DFT results

When Ge3 Si1 Sn2 Sr4 in Cm is calculated with r2SCAN, the average distance from Ge to its 2 nearest neighbors is 2.488 Å and the average distance from Si to its 2 nearest neighbors is 2.432 Å.